DFT results

Within GGA-PBEsol, Sc2BN3 in C2/m is found to have a N(E) within ~0.4 eV of EF of 0.134 states/eV per atom. Within DFT-LDA, V5Ag in P2/m is found to have a N(E) within ~0.4 eV of EF of 1.058 states/eV per atom. Within GGA-PBEsol, Hf₂ZrCrN₂ in Amm2, orthorhombic is found to have a N(E) within ~0.4 eV of EF of 0.613 states/eV per atom, a spin polarization around the Fermi energy of 4.51 %, an ω_max(Γ) of the simulation cell of 611.4 cm⁻¹ and a maximum local spin moment of 0.894 Bohr magnetons. L11 PdAg in R-3m was studied in DFT-LDA, where its N(E) within ~0.4 eV of EF equals 0.538 states/eV per atom. Within HSE06 hybrid DFT, LaYSc2Au4Ga4 in C2/m is found to have a N(E) within ~0.4 eV of EF of 0.343 states/eV per atom. Within SCAN+rVV10, ZrSc₂Fe₃Pt₆ in C2/m, monoclinic is found to have a N(E) within ~0.4 eV of EF of 0.404 states/eV per atom, a spin polarization around the Fermi energy of -61.75 % and a maximum local spin moment of 2.869 Bohr magnetons. Within WC, SrSi₂ in P3̄m1, trigonal is found to have a N(E) within ~0.4 eV of EF of 0.234 states/eV per atom. Within r2SCAN meta-GGA, Nb₅TaC₃N₃ in P3m1, trigonal is found to have a N(E) within ~0.4 eV of EF of 0.389 states/eV per atom. Mn₃CrAl₂B₄ in Cm, monoclinic was studied in GGA-PBEsol, where its N(E) within ~0.4 eV of EF equals 0.606 states/eV per atom, its spin polarization around the Fermi energy equals 5.91 %, its isotropic shear modulus μ (Hill approximation) equals 174.6 GPa, its isotropic Young's modulus in the Voigt–Reuss–Hill (VRH) scheme equals 422.6 GPa, its ω_max(Γ) of the simulation cell equals 924.8 cm⁻¹ and its maximum local spin moment equals 0.122 Bohr magnetons. GdLaON in P2/m, monoclinic was studied in GGA-PBEsol, where its N(E) within ~0.4 eV of EF equals 0.316 states/eV per atom, its spin polarization around the Fermi energy equals -18.62 %, its isotropic shear modulus μ (Hill approximation) equals 86.39 GPa, its isotropic Young's modulus in the Voigt–Reuss–Hill (VRH) scheme equals 216.8 GPa, its ω_max(Γ) of the simulation cell equals 450.2 cm⁻¹ and its maximum local spin moment equals 6.865 Bohr magnetons. Within HSE03, LaNiN₂ in P4/mmm, tetragonal is found to have a N(E) within ~0.4 eV of EF of 0.675 states/eV per atom and an ω_max(Γ) of the simulation cell of 680.7 cm⁻¹. Within HSE06 hybrid DFT, Al₃BiSb₂O₆ in C2/m, monoclinic is found to have a N(E) within ~0.4 eV of EF of 0.118 states/eV per atom, an ω_max(Γ) of the simulation cell of 632.7 cm⁻¹ and an E_mix (ref. AlBiO₂ and AlSbO₂, both C2/m) of 0.003 meV atom⁻¹. Within GGA-PBEsol, Mo₆AlGe in Pm3̄, cubic is found to have a N(E) within ~0.4 eV of EF of 0.462 states/eV per atom, an isotropic shear modulus μ (Hill approximation) of 131.4 GPa, an isotropic Young's modulus in the Voigt–Reuss–Hill (VRH) scheme of 335.1 GPa, an ω_max(Γ) of the simulation cell of 351.4 cm⁻¹, an E_mix (ref. Mo₃Ge and Mo₃Al, both Pm3̄n) of -11.19 meV atom⁻¹ and an isotropic Poisson ratio (VRH) of 0.276. Within HSE06 hybrid DFT, SrNbO2 in C2/m (on the lattice of SrVO2) (remark: doubtful: a missing or small moment may come from starting with too little spin, or none) is found to have a N(E) within ~0.4 eV of EF of 0.415 states/eV per atom. Within r²SCAN+SOC, MgY2 in P4/mmm is found to have a N(E) within ~0.4 eV of EF of 1.234 states/eV per atom. In2B4As3Bi3 in P3m1 (on the lattice of In2B4As3Sb3) was studied in r2SCAN meta-GGA, where its N(E) within ~0.4 eV of EF equals 0.059 states/eV per atom. Within rVV10, SrGaB2S3O3 in P1 is found to have a N(E) within ~0.4 eV of EF of 0.192 states/eV per atom. SnWS₄ in P1, triclinic was studied in rVV10, where its N(E) within ~0.4 eV of EF equals 0.387 states/eV per atom. La3SnN in Pm-3m was studied in HSE12s, where its N(E) within ~0.4 eV of EF equals 0.555 states/eV per atom and its ω_max(Γ) of the simulation cell equals 323.2 cm⁻¹. YZr₃Co₆Al₂ in R3m, rhombohedral was studied in GGA-PBEsol, where its N(E) within ~0.4 eV of EF equals 1.084 states/eV per atom, its isotropic shear modulus μ (Hill approximation) equals 66.70 GPa, its isotropic Young's modulus in the Voigt–Reuss–Hill (VRH) scheme equals 175.7 GPa, its ω_max(Γ) of the simulation cell equals 426.7 cm⁻¹, its E_mix (ref. Zr₂Co₃Al and Y₂Co₃Al, both R3̄m) equals 18.60 meV atom⁻¹ and its isotropic Poisson ratio (VRH) equals 0.317. Ti₃AlN₄ in Pm3̄m, cubic was studied in r2SCAN meta-GGA, where its N(E) within ~0.4 eV of EF equals 0.374 states/eV per atom, its isotropic shear modulus μ (Hill approximation) equals 201.0 GPa, its isotropic Young's modulus in the Voigt–Reuss–Hill (VRH) scheme equals 488.6 GPa, its ω_max(Γ) of the simulation cell equals 590.6 cm⁻¹, its E_mix (ref. AlN and TiN, both Fm3̄m) equals 130.7 meV atom⁻¹ and its isotropic Poisson ratio (VRH) equals 0.215. SrCdCu₄O₆ in Pmm2, orthorhombic (+3.6% biaxial strain in the (001) plane) was studied in WC, where its N(E) within ~0.4 eV of EF equals 0.332 states/eV per atom. Co₆ZnGaSi₄ in P6/mmm, hexagonal was studied in r2SCAN meta-GGA, where its N(E) within ~0.4 eV of EF equals 0.570 states/eV per atom, its spin polarization around the Fermi energy equals -50.78 % and its maximum local spin moment equals 0.724 Bohr magnetons. Within r2SCAN meta-GGA, Nb₆C₂O₃N in Cm, monoclinic is found to have a N(E) within ~0.4 eV of EF of 0.349 states/eV per atom, an ω_max(Γ) of the simulation cell of 698.4 cm⁻¹ and an E_mix (ref. Nb₃CN₂ and Nb₃CO₂, both Amm2) of -26.73 meV atom⁻¹.